{"formula": "Li2TlI2Cl", "sg": "I-42m, No. 121", "xc": "HSE06 hybrid DFT", "theoretical VBM–CBM gap [eV]": 3.7}
{"formula": "HP2-silicon(IV) sulfide", "case": "substitutional Co impurity at the Si site (site 3 of 3), 1 in 12", "xc": "GW (G0W0@r2SCAN)", "theoretical largest energy gap near the Fermi level [eV]": 1.741, "theoretical highest occupied to lowest unoccupied eigenvalue gap [eV]": 1.741}
{"formula": "La6IrCoPt2", "sg": "R3", "case": "Y substituting for La (site 2 of 2), 1 in 24", "xc": "r2SCAN meta-GGA", "density of states N(E) averaged over approximately EF ± 0.4 eV [states/eV per atom]": 0.759}
{"formula": "TaPtZn2 (110) surface", "sg": "P4mm, No. 99", "case": "8.0 Å film", "xc": "vdW-DF3-opt1", "electron work function [eV]": 4.7}
{"formula": "AgZnGaS3", "sg": "Cm, No. 8", "case": "substitutional Se impurity at the S site (next to 1 Ag, 1 Ga and 2 Zn), 1 in 18", "xc": "PET-OMat-S (machine-learned potential)", "substitutional energy [eV]": 0.2}
{"formula": "Nb2RuTe4", "case": "slab cut parallel to the (110) plane, about 11 Å thick (on the ordered crystal's own axes), with Se for the outermost Te", "xc": "SCAN+rVV10", "electron work function [eV]": 4.8}
{"formula": "Sc4Pd2Al", "sg": "R-3m", "case": "(0001) surface, 14.7 Å film", "xc": "MS-B86bl", "density of states N(E) averaged over approximately EF ± 0.2 eV [states/eV per atom]": 0.647}
{"formula": "NiTe (nickel monotelluride)", "sg": "R3m, No. 160", "case": "(11-20)-oriented surface, 20.7 Å film", "xc": "HSE06 hybrid DFT", "theoretical VBM–CBM gap [eV]": 0.0}